First-principles data

LAK on r2SCAN geometries predicts that a Ga atom (bonded to 4 O at 1.84 to 1.88 Å) in a-InGaZnO (In:Ga:Zn = 4:2:3) (undefected host, quenched structure no. 2) (remark: such values missed their lab check; a learned potential made the glass) has a quadrupole coupling C_Q of ⁷¹Ga of -8.3 MHz.
r2SCAN gives a Ga atom (bonded to 4 O; 2.71 Å from the defect) at an O vacancy (charge +2; the missing O was bonded to 1 In and 2 Ga; nearest metals In at 2.1 Å, Ga at 2.6 Å, Ga at 2.7 Å, Ga at 2.8 Å and Zn at 3.0 Å) in glassy InGaZnO4 (remark: such values missed their lab check; a learned potential made the glass; includes a lasting rearrangement of the glass) a quadrupole coupling C_Q of ⁷¹Ga of 25.8 MHz and a field-gradient asymmetry η of 0.31.
LAK on r2SCAN geometries predicts that a Ga atom (bonded to 4 O; to 5 O without the defect; 2.39 Å from the defect) at an O vacancy holding one H (charge +1; as H on metal; the missing O was bonded to 3 Ga; nearest metals Ga at 1.7 Å, Ga at 1.8 Å, Ga at 2.4 Å, Ga at 3.0 Å and Ga at 3.1 Å) in glassy Ga2O3 (remark: such values missed their lab check; a learned potential made the glass; includes a lasting rearrangement of the glass) has a quadrupole coupling C_Q of ⁷¹Ga of -21.9 MHz.
r2SCAN gives a Ga atom (bonded to 4 O; 3.72 Å from the defect) at interstitial H (charge -1; as H on metal; nearest metals Ga at 1.6 Å, Zn at 1.7 Å, Ga at 2.5 Å, Ga at 3.0 Å and In at 3.0 Å) in a-InGaZnO (In:Ga:Zn = 2:3:1) (remark: such values missed their lab check; a learned potential made the glass; usually not the lowest form at this charge; includes a lasting rearrangement of the glass) a quadrupole coupling C_Q of ⁷¹Ga of 16.9 MHz and a field-gradient asymmetry η of 0.63.
HSE06 on r2SCAN geometries gives a Ga atom (bonded to 4 O; 2.88 Å from the defect) at interstitial H (charge -1; as a hydroxyl; nearest metals In at 2.4 Å, In at 2.5 Å, In at 2.6 Å, Ga at 2.9 Å and In at 2.9 Å) in amorphous ternary oxide containing indium and gallium in a mole ratio of 3 to 1 (remark: such values missed their lab check; a learned potential made the glass; it may ionize in a larger cell; metals trap two of the electrons, and in HSE06 such forms are almost never as stable as charge +1) a quadrupole coupling C_Q of ⁷¹Ga of -16.6 MHz.
LAK on r2SCAN geometries predicts that a Ga atom (bonded to 5 O; 3.76 Å from the defect) at interstitial H (charge -1; as H on metal; nearest metals Ga at 1.5 Å, Ga at 2.5 Å, In at 2.6 Å, In at 3.0 Å and In at 3.1 Å) in a-InGaZnO (In:Ga:Zn = 2:2:1) (remark: such values missed their lab check; a learned potential made the glass; usually not the lowest form at this charge; includes a lasting rearrangement of the glass) has a quadrupole coupling C_Q of ⁷¹Ga of -20.9 MHz.